Compound & Space group & System & Method & Result \\
\hline
MgScAlO$_{4}$ & No. 160 & -0.8% uniaxial strain along [11-20] & SevenNet-l3i5 (machine-learned potential) & energy relative to the unstrained cell 0.401 meV/atom; uniaxial stress, positive in tension -1.457 GPa \\
ordered In$_{0.5}$Al$_{0.5}$N & No. 166 & +1% biaxial strain in the (0001) plane & PBEsol & energy relative to the unstrained cell 3.064 meV/atom; mean in-plane stress, positive in tension 4.856 GPa \\